{"formula": "Ir6Zn3Al2Ga", "sg": "#71", "case": "[001], [010] shear strain component = +2.4%", "xc": "r2SCAN", "remark": "without LO-TO splitting", "top zone-centre optical mode [cm-1]": 343}
{"formula": "ordered AgAlSe1.5Te0.5", "sg": "#5", "case": "(001) biaxial strain, ε = -2%", "xc": "r2SCAN", "remark": "without LO-TO splitting", "top zone-centre optical mode [cm-1]": 363}
{"formula": "CuGa3P2Se2", "sg": "#115", "xc": "PET-OMAD-S (machine-learned potential)", "remark": "without LO-TO splitting", "top zone-centre optical mode [cm-1]": 357}
{"formula": "InGa3Al2P6", "sg": "Cm", "xc": "PET-OMAD-S (machine-learned potential)", "remark": "without LO-TO splitting", "top zone-centre optical mode [cm-1]": 432}
{"formula": "BiSbSSe2", "sg": "#156", "case": "cell parameters taken from InSbSSe2", "xc": "rVV10", "remark": "without LO-TO splitting", "top zone-centre optical mode [cm-1]": 223}
{"formula": "Sc2Co2Al", "sg": "#71", "xc": "HSE06", "remark": "without LO-TO splitting", "top zone-centre optical mode [cm-1]": 371}
{"formula": "Cu2CdGeSeTe3", "sg": "#8", "case": "(001) biaxial strain, ε = +0.75%", "xc": "MACE-MPA-0 (machine-learned potential)", "remark": "without LO-TO splitting", "top zone-centre optical mode [cm-1]": 208}
{"formula": "La2Ge2S", "sg": "#166", "xc": "HSE06", "remark": "without LO-TO splitting", "top zone-centre optical mode [cm-1]": 226}